DFT results

pristine tungsten (110) substrate, surface W atom (bonded to 10 W, and to N and C of the adsorbate; 0.1 Å above the adsorbate-free surface's top heavy atom) beside reacted Zr(NMe2)4 (split into C8H23N4Zr (on W) and H (on W)), coverage = 0.88/nm2 by PBEsol ΔSCF on r2SCAN+rVV10 geometries (remark: its lab check passed, but had no case like this; other products may be lower) -> E_B(W 4f7/2) (E_F = 0, calibrated to one experimental line) 31.42 eV, XPS chemical shift of W 4f7/2 from the substrate component 0.03 eV
gas-phase dissociative ionization e⁻ + B(SMe)3 → B(SMe)2⁺ + SMe + 2 e⁻ by CCSD(T)//ωB97X-D3(BJ) (remark: not checked against measurements) -> 0 K thermochemical threshold energy 10.63 eV
gaseous SbPhCl2, name: dichloro(phenyl)antimony by ωB97M-V//ωB97X-D3(BJ) -> positive-ion energy change on relaxing from the neutral's geometry -0.43 eV, change in anion energy upon geometry optimization from the neutral structure -1.36 eV
ion-pair production in the gas phase (e + SiFBr3 → SiBr3⁺ + F⁻ + e) by CCSD(T)//ωB97X-D3(BJ) (remark: not checked against measurements) -> 0 K thermochemical threshold energy 10.69 eV
gas-phase reaction SnMe3(iPr) → SnHMe3 + propene by CCSD(T)//PBE0-D3(BJ) (remark: not checked against measurements) -> enthalpy of reaction at 298 K 94.1 kJ mol⁻¹
amorphous In-Ga-Zn-O (In:Ga:Zn = 4:2:3), O atom (bonded to 2 In and 1 Ga; to 1 In and 2 Ga without the defect; 3.43 Å from the defect) at interstitial H (charge +1; as a hydroxyl; nearest metals In at 2.7 Å, Ga at 2.7 Å, In at 2.8 Å, In at 2.8 Å and Ga at 3.2 Å) by r2SCAN (remark: such values missed their lab check; a learned potential made the glass; the sign means little, as η is near 1) -> oxygen-17 quadrupolar coupling C_Q -2.35 MHz, η_Q 0.91
a-InGaZnO4 (low density, 4.75 g/cc), O atom (of a hydroxyl; neighbours In at 2.18 Å (which has 5 O), In at 2.26 Å (5 O), In at 2.28 Å (5 O); H at 0.999 Å; 1.0 Å from the defect) at interstitial H (charge +1; as a hydroxyl; nearest metals In at 2.5 Å, In at 2.5 Å, Zn at 2.6 Å, In at 2.7 Å and In at 2.7 Å) by LAK on r2SCAN geometries (remark: such values missed their lab check; a learned potential made the glass) -> oxygen-17 quadrupolar coupling C_Q -4.71 MHz, η_Q 0.38
gaseous IrOF3, name: trifluorooxoiridium by binary-encounter-Bethe (BEB) theory on Hartree-Fock orbitals with an ωB97M-V threshold (remark: not checked against measurements; Hartree-Fock's electronic state may differ from DFT's) -> total electron impact ionisation cross-section at 12 eV 0.00380 Å², total electron impact ionisation cross-section at 15 eV 0.182 Å², total electron impact ionisation cross-section at 20 eV 0.902 Å², total electron impact ionisation cross-section at 30 eV 3.36 Å², total electron impact ionisation cross-section at 50 eV 6.11 Å², total electron impact ionisation cross-section at 70 eV 7.31 Å²
Pca21-phase HfO2 doped with 3.12% La and 3.12% Sc (cation-site basis) and containing 1.56% compensating O vacancies (O-site basis), zero stress, one Hf30LaScO63 SQS supercell, coherent switching path through the t-phase by LDA (remark: the same calculation in r2SCAN+rVV10 missed its lab check; the tetragonal structure is distorted; real films switch at far lower fields) -> E_c,int from the path's maximum slope, forward direction 18.9 MV/cm, E_c,int from the path's maximum slope, backward direction 14.0 MV/cm
NH2/NH-terminated amorphous Si3N4 (4.3 NH2/nm², 4.3 NH/nm²), reaction N-H* + SiH3(NiPr2) → N-SiH3* + HNiPr2 (SiH3(NiPr2) = (diisopropylamino)silane), 1.16 nm² supercell, gas pressure 10 Pa by transition-state theory on HSE06-D3(BJ)//r2SCAN+rVV10 (remark: r2SCAN+rVV10 missed its lab check on sticking probabilities; a lower path may exist; its edge-sharing tetrahedra may be unusually reactive; one patch of a glass that a learned potential made; the slab has a lower form) -> activation energy for reaction out of the adsorbed state from the Arrhenius equation at 250 °C 1.08 eV, decadic logarithm of the rate coefficient in s⁻¹ for reaction out of the adsorbed state at 250 °C 1.0, log10(k_−1/s⁻¹) for the reverse step at 250 °C -1.9, base-10 logarithm of the reactive sticking coefficient, 250 °C -10.0
α-Al2O3 in R-3c, Ir on Al's site, net spin 0 μB at charge 0 and 1 μB at charge -1 by r2SCAN (remark: such energies were too low in their lab check) -> vertical absorption energy for exciting an electron from the defect at charge -1 to the conduction band 3.34 eV, vertical transition energy for radiative hole capture, initial charge state -1 3.81 eV
HfO2 with the monoclinic P21/c structure, Sc acceptors on 6.25% of the cation sublattice, O-site vacancies (1.56%) providing charge compensation, ε_xx = ε_yy = +1% referred to the polar phase's (111) plane, this phase's own lowest-energy orientation, one SQS realization, Hf30Sc2O63 by r2SCAN+rVV10 -> effective coordination number around Sc 6.1, average length of bonds to Sc 2.116 Å, effective coordination number around Hf 6.6, average length of bonds to Hf 2.115 Å, effective coordination number around O 3.4, average length of bonds to O 2.112 Å
gas-phase reaction Rh(cod)Cp → Rh(cyclo[CH2CH2CHCHCH2CHCHCH]) + CpH, cod: 1,5-cyclooctadiene by transition-state theory on ωB97M(2)//PBE0-D3(BJ) with Lindemann falloff (remark: the same calculation in ωB97M-V missed its lab check on main-group rates; the saddle lies below the separated products; a ground state's spin is unsure) -> log10(k_uni/s⁻¹) at 300 °C, 100 Pa N2 buffer gas -19.7
gas-phase reaction TaCl4I → TaCl3I + Cl by ωB97M(2)//PBE0-D3(BJ) -> bond strength as the dissociation enthalpy at T = 298 K 347.4 kJ mol⁻¹
gas-phase dissociative ionization e⁻ + InMe(tBu) → InMe⁺ + tBu + 2 e⁻ by CCSD(T)//ωB97X-D3(BJ) (remark: not checked against measurements) -> 0 K thermochemical threshold energy 8.11 eV
the gas-phase reaction [FeBr2]2 → 2 FeBr2 by a collision-limit estimate on ωB97M(2)//PBE0-D3(BJ) (remark: not checked against measurements; a ground state's spin is unsure) -> upper-limit estimate of log10(k_∞ / s⁻¹) at T = 200 °C 1.4, upper-limit estimate of log10(k_∞ / s⁻¹) at T = 300 °C 4.4, upper-limit estimate of log10(k_∞ / s⁻¹) at T = 400 °C 6.5